Simulation summary

| Formula | Space group | Case | Functional | Remark | Result |
|---|---|---|---|---|---|
| HfNZr | P-3m1 | neutral V_N center | r2SCAN | - | vacancy-induced change in total magnetic moment 0.00 μB |
| Cr2Te4V(20-1) surface | C2/m | - | r2SCAN | on (20−1), O next to Cr, H to Te | r2SCAN activation energy for H2O dissociation from the gas phase 0.96 eV; kinetic barrier to dissociation of surface-bound H2O with the r2SCAN meta-GGA 1.61 eV; energy of the H2O dissociation transition state with the r2SCAN functional 0.96 eV; final-state energy for H2O dissociation onto adjacent sites (r2SCAN) 0.62 eV |
| O4PbPt2(10-1) surface | P-1 | - | r2SCAN | - | surface energy σ 1.1 J m⁻² |
| YCoNi | Imma | (100) surface, slab: large | r2SCAN | - | CO adsorption energy (r2SCAN) -3.333 eV |